Within GGA-PBEsol, Yb2SO [P4/mmm] (+1% biaxial strain in the (001) plane) is found to have an atomic volume of 17.8 Å³ per atom.

A sheet of ZrSnSe4 (+2.4% biaxial strain in its plane) was studied in PET-OMat-S (machine-learned potential), where its lowest optical phonon frequency at Γ (imaginary shown as negative) equals 13.43 1/cm.